{"compound": "low-density amorphous structure of InGaZnO4 at 4.75 grams per cubic centimetre", "system": "O atom (bonded to 1 In, 1 Ga and 1 Zn at 1.82 to 2.17 Å), sample 5, generated by quenching, no defect introduced", "method": "r2SCAN with semicore states", "remark": "such values missed their lab check; a learned potential made the glass", "C_Q (e²qQ/h) of ¹⁷O [MHz]": 3.91}